First-principles data

Formula & Symmetry & Case & Method & r2SCAN electron-phonon coupling constant λ including any spin-orbit correction \\
\hline
lanthanum disilicide (LaSi₂) & #191 & spin-orbit: if heavy & linear response in r²SCAN & 1.09 \\
B2 LaMg & Pm-3m & spin-orbit: if heavy & linear response in r²SCAN & 0.62 \\